First-principles data

formula	symmetry	system	functional	result
spinel zinc gallate	#227	-	vdW-DF2	volume 11 Å³ per atom
rock-salt ytterbium monoselenide	-	at the r2SCAN+rVV10 geometry	hybrid DFT (HSE06)	calculated least direct gap 1.10 eV